Simulation summary

- InYAl2N4 (P-42m): PBE Debye temperature derived from elastic moduli 482.9 K
- LiPd (P-6m2): PBEsol Debye temperature derived from elastic moduli 329.9 K
- wurtzite Si$_{0.5}$Ge$_{0.5}$ (P6$_{3}$mc, hexagonal): LDA Debye temperature derived from elastic moduli 456.3 K
- In$_{2}$GaSb$_{3}$ (P3m1, trigonal): LDA Debye temperature derived from elastic moduli 217.4 K
- barium iron tin oxide (Ba₂FeSnO₆) (Pmmm): PET-OMat-S (machine-learned potential) (remark: doubtful) Debye temperature derived from elastic moduli 478.8 K
- lithium bismuthate (LiBiO$_{3}$) (R3c, rhombohedral): PBEsol Debye temperature derived from elastic moduli 432.2 K
- ordered Ga$_{0.5}$Al$_{0.5}$P (R3m, rhombohedral), in the unit cell of GaAlAs$_{2}$: r²SCAN Debye temperature derived from elastic moduli 472.6 K
- FeTaO$_{2}$Te$_{2}$ (P2/m, monoclinic): PET-OMat-S (machine-learned potential) Debye temperature derived from elastic moduli 254.7 K
- InAlO$_{3}$ (R-3c, rhombohedral): PW91 Debye temperature derived from elastic moduli 600.7 K
- Li$_{2}$TaSbO$_{6}$ (R3, rhombohedral): PBE Debye temperature derived from elastic moduli 592.4 K
- Al4P3As (Amm2): PET-OMAD-S (machine-learned potential) Debye temperature derived from elastic moduli 462.8 K
- Al$_{3}$PAsSb (P3m1, trigonal): r²SCAN Debye temperature derived from elastic moduli 391.9 K
- ordered Cd$_{0.5}$Zn$_{0.5}$Te (R3m, rhombohedral): PET-MAD-S 1.6 (machine-learned potential) Debye temperature derived from elastic moduli 189.9 K
- In$_{3}$P$_{2}$As (I-4m2, tetragonal): PBE+D3(BJ) Debye temperature derived from elastic moduli 271.0 K
- In8P7As (Cm): PET-MAD-S 1.6 (machine-learned potential) Debye temperature derived from elastic moduli 275.2 K
- w-boron nitride: PBEsol Debye temperature derived from elastic moduli 1908 K [lab value: Debye temperature 1400 K (wurtzite, 300 K)]
- In5AlAs6 (Cm): MACE-MPA-0 (machine-learned potential) Debye temperature derived from elastic moduli 227.9 K
- HfTaC2 (P4/mmm): PBEsol Debye temperature derived from elastic moduli 577.6 K
- manganese telluride (MnTe) (P6$_{3}$/mmc, hexagonal): PBEsol Debye temperature derived from elastic moduli 234.7 K [lab value: MnTe (hexagonal, P63/mmc): Debye temperature 160 K]
- BC$_{2}$P (Pmm2, orthorhombic): SevenNet-l3i5 (machine-learned potential) (remark: doubtful: it relaxed to a cell whose proportions differ from the given one's by over 8%) Debye temperature derived from elastic moduli 1123 K
- In$_{2}$GaP$_{2}$Sb (Imm2, orthorhombic): PET-OMat-S (machine-learned potential) Debye temperature derived from elastic moduli 275.5 K
- Cd5MgS5Se (P31m): PBEsol Debye temperature derived from elastic moduli 220.0 K
- gallium vanadate (GaVO$_{4}$) (Cmmm, orthorhombic): CHGNet 0.3.0 (machine-learned potential) Debye temperature derived from elastic moduli 549.1 K
- zirconium silicate (ZrSiO$_{4}$) (P2, monoclinic): PBEsol Debye temperature derived from elastic moduli 257.1 K [lab value: ZrSiO4 (zircon, I41/amd): Debye temperature 725 K (from elastic constants set iii)]